DFT results

AgAuO2 (P2/m), 1 + 1 superlattice by r2SCAN+D3(BJ) => absorption edge at α = 10 μm⁻¹ 0.656 eV, reflectance at 589 nm 37.48 %, real part of the complex refractive index at 589 nm 3.102, k at 589 nm 1.738, real part of the complex refractive index at 193 nm 1.729, k at 193 nm 1.336